Calculated properties

1. ordered K₀.₅Li₀.₅Br in Cmcm: r²SCAN+rVV10 magnetic moment 0.00 Bohr magnetons per atom
2. V₂Sn₂BaO₈ in R3̄m: DFT-r2SCAN DOS effective mass of electrons mde 5.26 m0, minimum directional electron effective mass 1.92 m0, maximum directional electron effective mass 4.13 m0, vertical energy gap from the conduction band edge to the next band up 0.06 eV, valence-band DOS effective mass 2.49 m0, hole effective mass in the lightest direction 1.56 m0
3. CaHfS3 in Cmcm, gap: HSE06, wavelength: 589, thickness: 500: PBEsol with independent particles and HSE06's gap, at long wavelengths static refractive index in the independent-particle approximation 2.85, long-wavelength birefringence in the independent-particle approximation 0.223
4. rock-salt KCl in Fm-3m: r²SCAN+rVV10 elastic shear modulus 11 GPa, Young modulus 28 GPa [experiment: shear modulus 10 GPa, Young's modulus 24.1 GPa]
5. PdNa₂Br₆ in P3̄1m: rev-vdW-DF2 magnetic moment 0.00 Bohr magnetons per atom
6. ScAcS₃ in Pnma: DFT-r2SCAN heat of formation -2.40 eV per atom
7. Nb₃ZnNaO₉ in Cc: DFT-HSE06 computed minimum direct band gap 3.22 eV
8. Th₂CeO₄Se₂ in I4/mmm: DFT-HSE06 computed bandgap 0.76 eV
9. rhodium dihydride (RhH₂) in Fm3̄m: DFT-PBEsol twice the first moment of the Eliashberg function α²F(ω) 1529 meV², ωln 29.5 meV
10. Co₃LuO₆ in C2/m, temperature: 300: DFT-r2SCAN highest principal lattice thermal conductivity (LTC) at 300 K from an r2SCAN phonon BTE calculation 41.12 W m-1 K-1, average lattice thermal conductivity κL at 300 K without isotope scattering (Boltzmann transport equation, r2SCAN) 28.55 W m-1 K-1, r2SCAN BTE 4ph share of heat-carrying phonon scattering at T = 300 K 3 %, κ-weighted median phonon MFP (r2SCAN, BTE, 300 K) 33.0 nm
11. AlAuGeSe₄ in Pc: DFT-r2SCAN heat of formation -0.47 eV per atom
12. CsAu4 in P-6m2, element: Au: r²SCAN, with a core hole site-averaged gold 4f7/2 XPS binding energy calculated with a core hole 83.90 eV, span of 4f7/2 XPS binding energies over all gold sites 0.06 eV
13. elpasolite InNaK₂F₆: the Bethe-Salpeter equation (on r²SCAN's bands) BSE binding energy of the lowest singlet exciton 2.142 eV, offset of the lowest optically bright exciton above S1 451 meV, total oscillator strength of the lowest bright exciton 6.48 per nm³, first bright exciton's oscillator strength in its most strongly absorbed polarisation 6.5 per nm³, E(S1) − E(T1) 565.9 meV
14. HfTl₄Se₄ in P4̄3m: r²SCAN+rVV10 magnetic moment 0.00 Bohr magnetons per atom
15. AgBa₂F₇ in P1̄: G0W0 with the Bethe-Salpeter equation (from r²SCAN) computed G0W0+BSE optical gap 1.93 eV, energy of the lowest-lying direct excitonic state at the G₀W₀+BSE level 1.95 eV, binding energy Eb of the lowest singlet exciton (G₀W₀ bands) 1.86 eV
16. NbSi in Cmcm: DFT-PBEsol magnetic moment 0.00 Bohr magnetons per atom
17. defect chalcopyrite cadmium aluminum selenide in I4̄: an independent-particle absorption spectrum (r²SCAN, shifted to HSE06's gap) birefringence at 589 nm 0.020, n(589 nm) 2.48, computed optical absorption edge minus bandgap 0.03 eV
18. HgCaOBr₂ in P2₁/m: DFT-r2SCAN density ρ 5.45 g/cm³, energy above the lowest-energy combination of other phases 0 meV/atom, energy of cohesion 3.27 eV per atom
19. SnPdLi₂ in Fm3̄m: DFT-r2SCAN atomic volume 15.2 Å3/atom
20. ScNbB4 in P6/mmm: DFT-r2SCAN resistivity ρ at 300 K 8.3 μΩ cm
21. KBi in P4/mmm: r²SCAN, from the optical spectrum Drude plasma frequency 6.49 eV
22. Al₂Ga₂Ca in I4/mmm: DFT-r2SCAN maximum zone-center phonon frequency without the nonanalytic correction 299 cm^-1, lowest optic-mode frequency ω_opt,min 47 cm^-1, Ca vibrational wavenumber (in phase with its own images) 139 cm^-1
23. PbMg₂As₂ in P3̄m1: r²SCAN+rVV10 density ρ 5.55 g/cm³, energy above the lowest-energy combination of other phases 10 meV/atom, energy of cohesion 3.12 eV per atom
24. TiBeF₆ in Fm3̄m: DFT-HSE06 computed minimum direct band gap 6.43 eV